Calculated properties

gaseous C4F10⁺, doublet, cation of: decafluorobutane
functional: ωB97X-D3(BJ)
Hirshfeld q_min(F): -0.03 e
highest q_Hirshfeld among the F atoms: 0.05 e
Hirshfeld q_min(C): 0.23 e
highest q_Hirshfeld among the C atoms: 0.26 e
minimum Hirshfeld spin population on any F atom: 0.00
maximum Hirshfeld net spin (α − β) at any one fluorine centre: 0.09

gaseous CH2FCF3, name: 1,1,1,2-tetrafluoroethane
functional: ωB97X-D3(BJ)
Hirshfeld q_min(F): -0.10 e
highest q_Hirshfeld among the F atoms: -0.08 e
net Hirshfeld charge on the CH2 fragment: 0.14 e
partial charge (Hirshfeld) of the C not bound to any H: 0.20 e

gaseous 1,3,5-C6H3F3⁺, doublet, cation of: 1,3,5-trifluorobenzene
functional: ωB97X-D3(BJ)
Hirshfeld q_min(F): 0.02 e
highest q_Hirshfeld among the F atoms: 0.06 e
min. Hirshfeld charge, single C atom (no C–H bond): 0.14 e
maximum Hirshfeld charge on a single C atom with no attached H: 0.20 e
minimum Hirshfeld charge on a single CH group: 0.10 e
maximum Hirshfeld group charge q_max(CH): 0.22 e

gaseous (CF3CO)2O⁻, doublet, anion of: trifluoroacetic anhydride
functional: ωB97X-D3(BJ)
Hirshfeld q_min(F): -0.13 e
highest q_Hirshfeld among the F atoms: -0.09 e
Hirshfeld q_min(C): -0.05 e
highest q_Hirshfeld among the C atoms: 0.20 e
Hirshfeld q_min(O): -0.37 e
highest q_Hirshfeld among the O atoms: -0.17 e